DFT results

RPBE//rev-vdW-DF2 predicts that Me-amd adsorbed on Si-terminated IrSi(011) (axes b < a < c) (Me-amd: N,N'-dimethylacetamidinate) (remark: the same calculation in rev-vdW-DF2 missed its lab check) has a formation energy (gas-phase references: CH4, NH3, H2) of 4.25 eV.
r2SCAN+rVV10//rev-vdW-DF2 predicts that the dissociation of adsorbed CHCHCHCHCHC into adsorbed CHCHCCHCHC and H on Co(0001) (remark: not checked against measurements; its magnetic state may differ from rev-vdW-DF2's) has a reaction energy E_rxn, non-interacting separate adsorbates of 0.03 eV.
HSE06 (partly with r2SCAN force constants) + T-matrix and Boltzmann transport predicts that P substituting for O in bixbyite In2O3 (Ia-3) (+1 charge state, P displaced from the lattice site on relaxation, without phonon–carrier scattering) (remark: the same calculation in r2SCAN missed its lab check on dopants that give free carriers; the defect's scattering is probably a little low) has a lattice heat conductivity for 1 × 10¹⁷ defects per cubic centimetre at 300 K of 12.8 W/m-K, a lattice thermal conductivity at 300 K for a defect concentration of 1 × 10¹⁸ cm⁻³ of 12.7 W/m-K, a lattice heat conductivity for 1 × 10¹⁹ defects per cubic centimeter at 300 K of 12.4 W/m-K, a lattice thermal conductivity at 300 K for a defect concentration of 1 × 10²⁰ cm⁻³ of 10.2 W/m-K and a phononic thermal conductivity at 300 K with 1 × 10²¹ defects per cubic centimetre of 5.81 W/m-K.
PBEsol on r2SCAN geometries gives an extra La atom in amorphous Ta36Si14N50 (relaxed from the largest voids, mean over sites) (remark: not checked against measurements; a learned potential made the glass; the glass settled further at some sites) an E_sol vs. bulk La of -2.03 eV.
r2SCAN-D4//ωB97X-D3(BJ) predicts that the gas-phase dissociative electron attachment e⁻ + SnEt2Cl2 → SnEtCl2⁻ + C2H5 (remark: not checked against measurements) has a thermochemical onset at 0 K of -0.57 eV.
HSE06 gives Fe substituting for Sn in rutile SnO2 (charge -1, spin 5/2, about D2h symmetry, nucleus: O with 2 Sn at 2.03 to 2.04 Å and 1 Fe at 2.04 Å, 2.04 Å from the atom with the most spin, mean of 4 alike) a ¹⁷O principal hyperfine coupling constant (smallest in magnitude) of -8.62 MHz, an oxygen-17 hyperfine interaction tensor eigenvalue with the middle absolute value of -10.7 MHz, a ¹⁷O HFC principal value A_ii (greatest in magnitude) of -16.7 MHz and an A_iso^core(¹⁷O) of 2.47 MHz.
r2SCAN predicts that chlorine substituting for oxygen in amorphous indium zinc oxide with In:Zn = 2:1 (charge +1, as a chloride ion, with Cl bonded to Zn at 2.24 Å, In at 2.47 Å, Zn at 2.58 Å) (remark: a learned potential made the glass) has a highest harmonic LVM wavenumber of the defect in a rigid host of 313 cm⁻¹ and a Bader charge on that Cl atom of -0.63 e.
PBE0-D3(BJ)//ωB97M-V predicts that the gas-phase reaction CdH2 → Cd + H2 (remark: not checked against measurements) has a ΔH‡ (298 K), one step of 290.9 kJ/mol.
optB86b-vdW on r2SCAN geometries gives W substituting for Si in orthorhombic nickel silicide NiSi (Pnma) (remark: not checked against measurements) a heat of solution of tungsten (references: bulk W and bulk Si) of 3.13 eV.
HSE06 on r2SCAN geometries gives an O atom (bonded to 2 In and 2 Zn; 3.48 Å from the defect) at interstitial H (charge +1; as a hydroxyl; nearest metals Zn at 2.3 Å, In at 2.5 Å, In at 2.6 Å, Ga at 2.8 Å and Zn at 3.0 Å) in amorphous InGaZnO4 (remark: such values missed their lab check; a learned potential made the glass) a ¹⁷O quadrupolar coupling constant C_Q of -3.67 MHz.
PBEsol on HSE06 geometries gives H at an interstitial site paired with H at an interstitial site in sinoite (Si2N2O) (charge +1, spin 1/2, about C1 symmetry, nucleus: Si with 1 O at 1.62 Å and 3 N at 1.72 to 1.73 Å, 2.72 Å from the atom with the most spin) (remark: this charge is never the stable one; the isotropic part lacks core polarization) an A_iso(²⁹Si) of -0.61 MHz and a ²⁹Si anisotropic HFCC A_aniso (A∥ = A_iso + 2A_aniso) of -0.65 MHz.
ωB97M-V/SMD//B3LYP-D4 with no outer waters gives aqueous [CrF(OH)(H2O)4]⁺ (octahedral, quartet) a partial charge on Cr from IAO population analysis of 1.57 e, an IAO charge on the F ligand of -0.67 e, a q_IAO(OH ligand) of -0.57 e, an average intrinsic atomic orbital (IAO) charge per coordinated water molecule of 0.17 e, an IAO partial charge of the most positively charged hydrogen atom of 0.443 e and a spin density condensed to the chromium atom of 2.87.
r2SCAN-D4/SMD//B3LYP-D4 with no outer waters predicts that the aqueous conversion of [CrCl2(OH)2(H2O)2]⁻ (octahedral, quartet) to [CrCl2(OH)2(H2O)]⁻ (square pyramidal, quartet) (equation balanced using liquid H2O) (remark: not checked against measurements) has a ΔG° at 25 °C of 21.4 kJ/mol.
RPBE gives Al substituting for Cu at the asymmetric 37° grain boundary (-4 -3 5)/(-1 0 1) in θ-CuAl2 (antisite coverage 1.73 atoms/nm², most stable arrangement identified) (remark: not checked against measurements) a per-antisite average segregation energy relative to a bulk CuAl2 substitutional site (negative values favour segregation) of -0.50 eV.
ωB97X-D3(BJ) gives gaseous CoCl2(NCMe)⁺ (quintet, cation of: (acetonitrile)dichlorocobalt) a Hirshfeld charge q(Co) of 0.57 e, a Hirshfeld (stockholder) charge of each Cl atom of 0.01 e, a Hirshfeld charge on the acetonitrile ligand of 0.40 e, a Hirshfeld spin population ρ_spin(Co) of 2.94, an unpaired spin population on each chlorine from Hirshfeld analysis of 0.49 and a Hirshfeld spin population on the acetonitrile ligand of 0.09.
LAK on r2SCAN geometries gives an O atom (neighbours Zn at 1.94 Å (which has 5 O), In at 2.00 Å (5 O), In at 2.08 Å (5 O); 3.76 Å from the defect) at interstitial H (charge -1; as H on metal; nearest metals In at 1.7 Å, Zn at 2.4 Å, Zn at 2.4 Å, Zn at 2.5 Å and In at 2.8 Å) in amorphous multicomponent oxide with In, Ga and Zn cations in a mole ratio of 3:1:2 (remark: such values missed their lab check; a learned potential made the glass; usually not the lowest form at this charge; the sign means little, as η is near 1) a ¹⁷O quadrupolar coupling constant C_Q of 3.64 MHz and a quadrupolar asymmetry parameter η_Q of 0.93.